First-principles data

Calculations on neutral antisite selenium on the tellurium sublattice (site 2 of 2) in Ga1 In5 Se4 Te2 (space group P3m1, trigonal) (36 atoms/cell) with PBE+D3 yield a theoretical E_gap (HOMO-LUMO) of 0.137 eV.
With PBE+D3(BJ), we obtain for an arsenic dopant on a selenium site (site 2 of 3) in Ga1 In3 S1 Se3 (space group P3m1, trigonal) (1-in-12 replacement) a theoretical E_gap (HOMO-LUMO) of 0.000 eV.
With HSEsol, we obtain for a chlorine dopant on a selenium site in Al4 S3 Se1 (space group P3m1, trigonal) (1-in-4 replacement) a theoretical E_gap (HOMO-LUMO) of 0.000 eV.
Calculations on a boron dopant on a silicon site (next to 4 Si) in C3 Si5 (space group P4̄3m, cubic) (1-in-20 replacement) with DFT (r2SCAN) yield a theoretical E_gap (HOMO-LUMO) of 0.000 eV.
Calculations on C1 Ge1 Se1 Zn1 (space group I2₁2₁2₁, orthorhombic) (with +3% equibiaxial strain parallel to (100) in the ordered crystal's frame) with DFT (LDA) yield a theoretical E_gap (HOMO-LUMO) of 0.191 eV.
Calculations on a sulfur dopant on a phosphorus site in Al2 N1 P1 (space group R3m, rhombohedral) (1-in-7 replacement) with DFT (PBE) yield a theoretical E_gap (HOMO-LUMO) of 0.000 eV.
Calculations on Al1 N3 Sc1 Y1 (space group P3m1, trigonal) with DFT (LDA) yield a theoretical E_gap (HOMO-LUMO) of 0.190 eV.
With DFT (PBE), we obtain for Zr4PtPd3Si4 (space group Pm) a theoretical E_gap (HOMO-LUMO) of 0.000 eV.
Calculations on Cd2HgTe3 (space group Pm) with rev-vdW-DF2 yield a theoretical E_gap (HOMO-LUMO) of 0.000 eV.
With DFT (LDA), we obtain for Ge1 Si5 Sn2 (space group R3m, rhombohedral) a theoretical E_gap (HOMO-LUMO) of 0.118 eV.
Calculations on Si5 Sn1 (space group P3m1, trigonal) with AM05 yield a theoretical E_gap (HOMO-LUMO) of 0.071 eV.
Calculations on Pb3Se2Te (space group P-3m1) (under -1.5% of biaxial strain in the (0001) plane ({111} on the underlying cubic axes)) with DFT (PBE) yield a theoretical E_gap (HOMO-LUMO) of 0.101 eV.
With hybrid DFT (HSE06), we obtain for HfPtSi (space group Pnma) a theoretical E_gap (HOMO-LUMO) of 0.000 eV.
With DFT (PBE), we obtain for neutral interstitial arsenic in As2 Ga1 In1 (space group P4̄m2, tetragonal) (24 atoms/cell) a theoretical E_gap (HOMO-LUMO) of 0.000 eV.
With DFT (PBE), we obtain for a neutral F interstitial in Sc5GaN6 (space group P-3m1) (48-atom cell) a theoretical E_gap (HOMO-LUMO) of 0.000 eV.
Calculations on a germanium dopant on an aluminum site (site 2 of 2) in Al1 N4 Sc2 Y1 (space group C2, monoclinic) (16.7% Ge doping) with DFT (PBE) yield a theoretical E_gap (HOMO-LUMO) of 0.000 eV.